We ran r2SCAN+rVV10 on the band of the bend of SiH bonded to three Si (6 modes per cell) at the reacting site after the step AsH3(g) → AsH2* + H* (at two bonded surface atoms (bare Si and bare Si)) on H-terminated Si(110) (apart from the reaction site) (1.3 nm² surface cell) (remark: the product may have lower forms) and found that its intensity-weighted band centre (harmonic) is 632 cm⁻¹ and its ω_harm (D in place of H) is 473 cm⁻¹.
We ran rev-vdW-DF2 on the band of the rock of NH2 bonded to Si (mixed with the Si-N stretch of NH2 bonded to Si; motion of the slab's own bonds; 8 modes per cell) at the reacting site before the step N-H* + HfCl4 → N-HfCl3* + HCl on alpha-cristobalite SiO2 (101) surface carrying 4.9 × 10¹⁴ NH2/cm² (1.6 nm² surface cell) (remark: such values missed their lab check in r2SCAN+rVV10; one of several forms of this termination) and found that its intensity-weighted band centre (harmonic) is 901 cm⁻¹.